Computed values

OsNbTe4 in Pmn21, #31, r²SCAN geometry, a < b < c setting | LAK + Boltzmann transport with a constant relaxation time (remark: the same calculation in r2SCAN missed its lab check on Hall coefficients for a constant mean free path; without dispersion, so weakly bound layers or chains may lie too far apart; so anisotropic that a polycrystal's value can lie far from the mean) | ordinary low-field Hall coefficient RH for B ∥ a at 295 K (negative for electrons) 33.7 ×10⁻¹⁰ m³/C | low-field Hall coefficient R0 for H ∥ b at T = 295 K 20.7 ×10⁻¹⁰ m³/C | RH (ordinary, B → 0, B ∥ c, T = 295 K, negative if electron-like) 17.6 ×10⁻¹⁰ m³/C | direction-averaged initial slope dρ_H/dB of the ordinary Hall resistivity at 295 K (negative if electron-like) 24.0 ×10⁻¹⁰ m³/C